low-density amorphous InGaZnO4 (5.53 g/cm³), O atom (bonded to 2 Ga and 1 Zn at 1.82 to 1.96 Å), defect-free, quenched sample 8
functional: r2SCAN with semicore states
remark: such values missed their lab check; a learned potential made the glass
oxygen-17 quadrupolar coupling C_Q: 4.32 MHz

heavily gallium-doped 3C-SiC (F-43m, doping concentration 1.5×10²¹ cm⁻³, 3.12% Si-site substitution), periodic array of neutral dopants, at the undoped r2SCAN lattice, no spin-orbit coupling
functional: TASK on r2SCAN geometries
remark: not checked against measurements
valence band maximum minus Fermi energy for the pristine crystal with an equal number of holes in the rigid-band picture: 0.166 eV
g(E_F) of the undoped host in the rigid-band model at equal hole concentration: 1.3e+22 per eV per cm³

α-cristobalite SiO2(101) with 4.9 Q³ silanols/nm², O atom (in C9H24HfN3O3; bonded to H and O) of the adsorbed product of the step O-Hf(NEtMe)3* + O3 → O-Hf(NEtMe)2(NMeCHMe-OOOH)* (earlier: Hf(NEtMe)4 binds at O-H and loses NEtMe as HNEtMe), coverage 0.61 per nm²
functional: r2SCAN+rVV10
remark: the product may have lower forms
O-H bond distance: 0.98 Å
d_O-O: 1.39 Å
vertical distance above the highest heavy atom of the adsorbate-free surface: 2.2 Å

gas-phase dissociative ionization e⁻ + SiCpF2 → SiF2 + Cp⁺ + 2 e⁻
functional: PBE0-D3(BJ)//ωB97X-D3(BJ)
remark: not checked against measurements
thermodynamic threshold (T = 0 K): 9.41 eV

gas-phase dissociative ionization e⁻ + Si(O)MeF → SiMeF⁺ + O + 2 e⁻
functional: r2SCAN-D4//ωB97X-D3(BJ)
remark: not checked against measurements
thermodynamic threshold (T = 0 K): 14.92 eV

wurtzite AlN with Sc on 25% of the cation sites, (0001) film at +2% biaxial strain, one quasi-random Al36Sc12N48 cell
functional: DFT (r2SCAN)
remark: the same calculation in r2SCAN+rVV10 missed its lab check
electromechanical coupling coefficient k_t²: 24.5 %

bare TiN(100), full inhibitor layer of butyl(dimethylamino)dimethylsilane (bound by SiMe2(nBu)(NMe2) → SiC8H20N* + ½ H2), 1.78 nm² cell, 1.7 molecules per nm²
functional: r2SCAN+rVV10
remark: this layer may not form
largest opening diameter after removal of the most weakly bound molecule: 6.0 Å
vdW surface coverage fraction: 0.88
diameter of the largest opening between the molecules: 2.2 Å
average height of each molecule's highest atom above the surface: 6.1 Å

wurtzite AlN, O interstitial, charge -2, no free-carrier scattering, 1e20 defects/cm³, averaged over directions
functional: HSE06 (partly with r2SCAN force constants) + T-matrix and Boltzmann transport
remark: the same calculation in r2SCAN missed its lab check on dopants that give free carriers; the defect's scattering is probably a little low
LTC at room temperature with the defect modelled as massless and altering only the interatomic force constants: 124 W/(m K)

the reaction Ru(CH2CHCHCH2)* → Ru(CH2CHCHCH)* + H* on Ru(10-11)
functional: harmonic transition-state theory on optB88-vdW//rev-vdW-DF2
remark: the same calculation in rev-vdW-DF2 missed its lab check on barriers
log10 of the forward rate coefficient in s⁻¹ at 200 °C: 9.2
log10 of the forward rate coefficient in s⁻¹ at 300 °C: 9.8
log10 of the forward rate coefficient in s⁻¹ at 400 °C: 10.2
log10 of the reverse rate constant in s⁻¹ at 300 °C, per site at unit coverages: 7.3

Li/Ta co-substituted wurtzite AlN with cation-site fractions of 4.17% Li and 4.17% Ta, stress-free, one quasi-random Al44Li2Ta2N48 cell, single domain
functional: hybrid DFT (HSE06)
remark: the same calculation in r2SCAN+rVV10 missed its lab check
piezoelectric strain coefficient d33: 7.4 pm/V
piezoelectric strain coefficient d31: -2.8 pm/V
piezoelectric strain coefficient d15: -2.6 pm/V
d33,f with in-plane substrate clamping, along c: 5.50 pm/V

TaAl3 [I4/mmm], random vacancies on the Al sublattice, D022 structure, 6.2 per 100 lattice sites, or 8% of the Al sites
functional: DFT (PBEsol)
typical Ta–Ta nearest-neighbor distance: 3.75 Å
typical nearest-neighbor distance from Ta to Al: 2.66 Å
typical Al–Al nearest-neighbor distance: 2.68 Å

amorphous In-Zn oxide (In:Zn = 1:1), In atom (neighbours O at 2.11, 2.12, 2.14, 2.15 and 2.16 Å; nearest metal Zn at 3.19 Å; 2.42 Å from the defect) at interstitial H (charge +1; as a hydroxyl; nearest metals Zn at 2.2 Å, Zn at 2.3 Å, In at 2.4 Å, Zn at 2.8 Å and In at 2.9 Å)
functional: HSE06 ΔSCF on r2SCAN geometries
remark: not checked against measurements; a learned potential made the glass; without the cell's charged background, about 0.2 eV higher per unit of positive charge
ΔBE(In 3d) relative to the In mean in the defect-free film: 0.05 eV